DFT results

gaseous Pt(CO)3(NH3), name: amminetricarbonylplatinum by ωB97M-V//ωB97X-D3(BJ) => Pt 5d share of the orbital emptied by vertical ionization 60 %, N 2p share of the orbital emptied by vertical ionization 14 %, C 2p share of the orbital emptied by vertical ionization 8 %, O 2p share of the orbital emptied by vertical ionization 6 %, Pt 6s share of the orbital emptied by vertical ionization 4 %, root-mean-square radius of the orbital emptied by vertical ionization 1.6 Å
gaseous Pt(PF3), name: (trifluorophosphine)platinum by ωB97M-V//ωB97X-D3(BJ) => Pt 5d share of the orbital emptied by vertical ionization 54 %, Pt 6s share of the orbital emptied by vertical ionization 32 %, P 3p share of the orbital emptied by vertical ionization 5 %, P 3s share of the orbital emptied by vertical ionization 4 %, root-mean-square radius of the orbital emptied by vertical ionization 1.4 Å
gaseous PtMe3(OH), name: hydroxotrimethylplatinum by ωB97M-V//ωB97X-D3(BJ) => Pt 5d share of the orbital emptied by vertical ionization 47 %, O 2p share of the orbital emptied by vertical ionization 31 %, C 2p share of the orbital emptied by vertical ionization 9 %, H 1s share of the orbital emptied by vertical ionization 5 %, root-mean-square radius of the orbital emptied by vertical ionization 1.7 Å